Computed values

[DFT-LDA] ScBN2 in P-3m1: ΔHf = -0.7 eV/atom
[r2SCAN meta-GGA] Ga3AlN4 in P3m1: average volume per atom = 11 A^3/atom
[DFT (PBE)] ordered PbTe₀.₂₅Se₀.₇₅ in Pm3̄m, No. 221, [111] axis strained uniaxially by -1.2% (remark: doubtful: the gap is so narrow that the bands may be crossed or inverted): calculated VBM–CBM gap = 0.1 eV
[DFT (PBE)] Ba₂Sn₃ in Immm, No. 71: lowest optical-branch frequency at the BZ center (negative for an imaginary mode) = 37.95 cm^-1
[r2SCAN meta-GGA] tetragonal CaTiO₃ perovskite, biaxial ε∥ = +1.2%, (001) plane: unit-cell parameter a = 5.437 Å, unit cell dimension c = 7.737 Å, density = 3.948 g/cm3, mean nearest-neighbour distance = 2.050 Å, shortest Ti nearest-neighbour distance = 1.934 Å, maximum distance from Ti to its first-shell neighbors = 1.968 Å; vs experimental value: unstrained CaTiO3 (perovskite, Pnma): density = 4 g/cm³ (approximate); unstrained CaTiO3 (tetragonal, I4/mcm): a = 5.498, c = 7.783 Å (high-temperature phase, between 1498 and 1634 K)
[DFT-LDA] K6Si2O7 in P21/c, +2.4% uniaxial strain along [010], other dimensions held: electron effective mass = 0.47 mₑ
[DFT (PBEsol)] Ba₂InVO₆ in P4/mmm, No. 123: average volume per atom = 13 A^3/atom
[rVV10] Sc2Ge2S5 in P-3m1: electron effective mass = 0.39 mₑ
[PET-OMat-S (machine-learned potential)] La₂SbBi in R3̄m, No. 166: average volume per atom = 36 A^3/atom
[PBE+D3(BJ)] AsPN2Br4 in Cm, on the lattice of AsPN2Cl4: mean nearest-neighbour distance = 1.950 Å, mean first-shell distance ⟨R⟩ for the Br site = 2.256 Å
[DFT (PBEsol)] VTi₂ZrN₄ in P2/m, No. 10: average volume per atom = 10 A^3/atom
[PET-OMAD-S (machine-learned potential)] TaWC in P3m1, No. 156: lowest optical-branch frequency at the BZ center (negative for an imaginary mode) = 112.6 cm^-1